DFT results

At the r2SCAN meta-GGA level, N on Si's site at the C core of the 30° Shockley partial in SiC (F-43m) (Burgers vector 1/6⟨112⟩, line along ⟨110⟩, glide plane (111), core structure: glide set, with its core atoms paired along the line, one defect per 12.3 Å of line) (remark: this method missed its lab check in Si) shows a dislocation binding energy with the Fermi level at the middle of the band gap, positive if attractive, defect charge +1 in the bulk and 0 at the dislocation core of 1.32 eV, a dislocation binding energy of the defect with charge +1, positive if attractive of 0.78 eV and a dislocation binding energy of the defect with charge 0, positive if attractive of 1.81 eV.